Computed values

- W native oxide (a-WO₃ model, OH coverage 4.1 nm⁻²) versus a-SiO₂ (OH coverage 4.1 nm⁻²), initial uptake of tricarbonyl(trimethylenemethane)ruthenium after the inhibitor (dimethylamino)trimethylsilane (100 Pa; a full layer wherever it stays), at 10 Pa precursor: transition-state theory on r2SCAN+rVV10 (no better than guessing on published processes) (remark: this method missed its lab check on sticking probabilities; first steps on ideal surfaces, not a film's selectivity; one patch of a glass that a learned potential made; the limits are for a further step that takes 1 s or no time; the reference surface relaxed to a lower form; the slab has a lower form; this approach missed its lab check on selectivity; uptake on SiO2 is rough; uptake on oxidised W is rough) lower-bound estimate of the decadic logarithm of the uptake-rate ratio of oxidised W to SiO₂ at 150 °C -11.2, lower-bound estimate of the decadic logarithm of the uptake-rate ratio of oxidised W to SiO₂ at 250 °C -11.4, upper limit of log10 of the uptake rate on oxidised W over that on SiO₂ at 150 °C 4.1, upper limit of log10 of the uptake rate on oxidised W over that on SiO₂ at 250 °C 5.5